formula & method & distance to the closest Ru atom at the energetically most favorable site [Å] & adsorption height at the most stable site, measured from the clean surface's topmost atom [Å] & Bader charge at the most stable site [e] & absolute Hirshfeld spin moment of the adatom at its most stable site [μ_B] \\
\hline
Ti/Ru(0001) (single adatom, 3% biaxial tensile strain) & r2SCAN+rVV10 & 2.37 & 1.69 & 1.10 & 0.01 \\